DFT results

When rhombohedral Al4Ge2PtTh [R-3m] is calculated with r2SCAN, the ε2^inter(3 eV) is 13 and the ε2^inter(5 eV) is 11.
We ran r2SCAN on monoclinic CoSc2Si3 [Cm] and found that its ε2^inter(3 eV) is 15 and its ε2^inter(5 eV) is 12.
We ran r2SCAN on orthorhombic AuMg5Pd6 [Immm] and found that its ε2^inter(3 eV) is 7.6 and its ε2^inter(5 eV) is 4.7.
We ran r2SCAN on monoclinic La2Ru2Si [C2/c] and found that its ε2^inter(0.5 eV) is 43, its ε2^inter(0.75 eV) is 31, its ε2^inter(1 eV) is 29, its ε2^inter(1.25 eV) is 31, its ε2^inter(1.5 eV) is 28 and its ε2^inter(2 eV) is 25.
We ran r2SCAN on BaNi6Al12 [R-3m] and found that its ε2^inter(3 eV) is 16 and its ε2^inter(5 eV) is 7.2.
When hexagonal AgIn3Zr5 [P63/mcm] is calculated with r2SCAN, the ε2^inter(3 eV) is 13 and the ε2^inter(5 eV) is 8.6.
We ran r²SCAN+rVV10 on tetragonal BaRu2Sb2 [I4/mmm] and found that its ε2^inter(3 eV) is 7.7 and its ε2^inter(5 eV) is 8.5.
We ran r²SCAN+U on orthorhombic EuMn2O5 [Pbam] and found that its ε2^inter(3 eV) is 4.2 and its ε2^inter(5 eV) is 5.0.
We ran r2SCAN on orthorhombic Ni4ScSi [Cmmm] and found that its ε2^inter(3 eV) is 11 and its ε2^inter(5 eV) is 6.0.
When monoclinic Ca4CuPt [C2/c] is calculated with r2SCAN, the ε2^inter(3 eV) is 3.4 and the ε2^inter(5 eV) is 3.6.
We ran r2SCAN on orthorhombic Co7Fe [Immm] and found that its ε2^inter(3 eV) is 18 and its ε2^inter(5 eV) is 4.2.
When tetragonal As3GeIr4La2 [P-4m2] is calculated with r2SCAN, the ε2^inter(0.5 eV) is 42, the ε2^inter(0.75 eV) is 24, the ε2^inter(1 eV) is 20, the ε2^inter(1.25 eV) is 23, the ε2^inter(1.5 eV) is 20 and the ε2^inter(2 eV) is 14.